LDA gives Au at the Cu position (AuCu) in CaCu$_2$Ga$_3$ (P6/mmm, #191) (1/12 substitution) (remark: doubtful: it includes the strain energy of another functional's geometry) a substitution energy of -0.3 eV.

LDA gives the (010) surface of ZrGeO4 (P21/c) (7.0 Å film) an electron affinity of 5.1 eV.

r2SCAN predicts that Ba$_2$AuO$_4$ (001) (I4/mmm, #139) (film thickness 19.3 Å) has a density of states within about 0.2 eV of the Fermi level of 0.084 states/eV per atom.

PET-OMat-S (machine-learned potential) predicts that Ce$_2$O$_2$S (11$\bar{2}$0) (P$\bar{3}$m1, #164) (film thickness 5.9 Å) has a surface energy of 0.9 J/m².

PBEsol+DMFT predicts that TaNb$_5$Cd$_4$ (Cmmm, #65) has a largest lasting moment of a d shell in the paramagnet of 0.129 μB, a largest instantaneous moment of a d shell of 1.779 μB and a mass enhancement of the quasiparticles of 1.101.

WC predicts that Pb$_2$CdSeTe$_2$ (11$\bar{2}$0) (P3m1, #156) (film thickness 4.4 Å) has a calculated band gap of 1.0 eV.

LDA (VWN) predicts that a freestanding sheet of MnTe$_2$ (manganese ditelluride) (P$\bar{3}$m1, #164) (3-layer stack) has a density of states within about 0.2 eV of the Fermi level of 0.689 states/eV per atom, a spin polarisation near the Fermi level of -3.12 % and a largest spin moment on one atom of 3.197 μB.

LDA gives a neutral Al-on-As antisite defect (AlAs) (site 2 of 3) in GaAl$_5$PAs$_5$ (R3, #146) (24 atoms per supercell, pure elements as reference) (remark: doubtful: it includes the strain energy of another functional's geometry) a formation energy of 3.2 eV.

LDA predicts that CaAuInGa (110) (Cmc2$_1$, #36) (film thickness 12.5 Å) has a calculated band gap of 0.0 eV.

HSE06 gives a (010)-oriented slab of Nb$_5$Ni (parent-cubic {110} orientation, thickness of about 13 Å, with replacement of the outermost niobium by tantalum) a density of states within about 0.2 eV of the Fermi level of 0.900 states/eV per atom.

r2SCAN+D3(BJ) gives Al$_3$In$_2$GaSe$_6$ (Cm, #8) (remark: doubtful) a mean electron effective mass of 0.45 electron masses.

PET-OMAD-S (machine-learned potential) predicts that Y$_4$AuCu$_2$Zn (R$\bar{3}$m, #166) has a formation energy of -0.4 eV per atom.